Q: What does r2SCAN+rVV10 give for zinc blende Al0.75Sc0.25N with Mg on 8.33% of the cation sites and Si on 8.33% of the cation sites (stress-free, one quasi-random Al28Sc12Si4Mg4N48 cell) (remark: not checked against measurements)?
A: The energy relative to the wurtzite phase is 112.7 meV per formula unit.

Q: What does PBEsol give for zinc blende AlN with Be on 8.33% of the cation sites and Ti on 8.33% of the cation sites (stress-free, one quasi-random Al40Be4Ti4N48 cell) (remark: not checked against measurements)?
A: The energy relative to the wurtzite phase is 32.5 meV per formula unit.